How well do first-principles methods describe Pr4As3 (I-43d)?

Density
- calculated, r2SCAN+rVV10: 7.03 g/cm³
- calculated, DFT (r2SCAN): 6.95 g/cm³
- lab: 7.196 g/cm³ (anti-Th3P4 type, X-ray diffraction)